Simulation summary

| compound | symmetry | case | theory | remark | result |
|---|---|---|---|---|---|
| cubic NaZnIrH₆ | #216 | - | r2SCAN | - | hole eff. mass (directional harmonic avg.) 0.779 m0 |
| rhombohedral Y₂S₂Se | #166 | - | rVV10 | - | highest Γ-point phonon frequency of the simulation cell 290.0 1/cm |
| orthorhombic HfZr₂Ti₃Nb₃Pd₃ | #35 | - | optB86b-vdW | - | electronic density of states near the Fermi level (within about 0.4 eV) 0.989 states/eV per atom |
| LaCuC2 | Cmcm | - | optB88-vdW | - | electronic density of states near the Fermi level (within about 0.2 eV) 0.192 states/eV per atom |
| Pb3CdS4 | R-3m | - | PBEsol | doubtful | CBM effective mass 0.24 m0 |
| tetragonal AuCuIn₂Te₄ | #82 | - | BEEF-vdW | - | volume 33.8 A^3/atom |
| SnSi2Ge3 | I-4m2 | -2% uniaxial strain along [001] | HSE06 | - | calculated band gap Eg 0.70 eV |
| RuGe | Pm-3m | - | PBEsol | - | B0 239 GPa |
| hexagonal NiGaO₃ | #194 | - | HSE06 | - | net spin moment 0.20 μ_B/atom |
| trigonal BiTeF | #156 | +0.8% uniaxial deformation along [112̄0] | r2SCAN+D3(BJ) | - | lowest ω_opt(Γ) (< 0 if imaginary) 70.06 1/cm |
| LaYCuGe | Amm2 | - | PBEsol | - | D_calc 6.424 g/cm3; a-axis length 4.199 angstrom; b lattice parameter 4.164 angstrom; c 10.76 angstrom |
| half-Heusler TiIrSb | - | +2.4% uniaxial deformation along [110] | r2SCAN | - | volume 19.5 A^3/atom |
| Rb2ICl | Amm2 | - | r2SCAN+rVV10 | - | CBM effective mass 0.38 m0 |
| TaAu | P4/nmm | - | optB88-vdW | doubtful: it includes the strain energy of another functional's geometry | ΔHf -0.12 eV/atom |
| monoclinic Zn₃Al₃Sb₂AsSe₃ | #8 | - | LDA | - | ΔHf -0.47 eV/atom |
| orthorhombic InAlP₂ | #25 | - | PBEsol | - | lowest ω_opt(Γ) (< 0 if imaginary) 52.29 1/cm; direction-averaged lattice contribution to the thermal conductivity at room temperature 24.15 W/(m·K); Tr(κL)/3 at room temperature with zero isotopic mass variance 24.20 W/(m·K) |